Simulation summary

Within r2SCAN+rVV10, antipolar orthorhombic (Pbca) HfO2 doped with 6.25 cat.% In, charge-compensated by oxygen vacancies on 1.56% of the O sites (lattice-matched to the polar phase's (111) plane under -2% biaxial strain, own minimum-energy orientation, cation disorder from a single Hf30In2O63 SQS) is found to have an ECN of In of 6.3, a mean bond distance of In to its bonded neighbours of 2.162 Å, an ECN of Hf of 6.7, a mean bond distance of Hf to its bonded neighbours of 2.115 Å, an ECN of O of 3.4 and a mean bond distance of O to its bonded neighbours of 2.116 Å. Within r2SCAN+rVV10, perovskite-type BaTiO3 with 2 In on the Ti sublattice and 1 vacancy on the O sublattice per 8 formula units (most stable configuration found, fully relaxed cell, P1 symmetry) (remark: not checked against measurements) is found to have an ECoN(In) of 5.9, a largest indium shift from the ideal position of 0.05 Å, an average Ti–ligand bond length of 1.919 Å, a d_min of Ti bonds of 1.835 Å, an ECoN(Ti) of 4.9 and a largest titanium shift from the ideal position of 0.24 Å.